Calculated properties

- Sc3In2Te6 (C2/m): r²SCAN+rVV10 states at the Fermi level 0.29 per eV per atom
- La6Sn2SbSe3 (C2/m): r²SCAN+rVV10 mean Bader basin volume (La) 24.4 Å³, mean Bader basin volume (Sn) 43.2 Å³, mean Bader basin volume (Sb) 42.9 Å³, mean Bader basin volume (Se) 35.4 Å³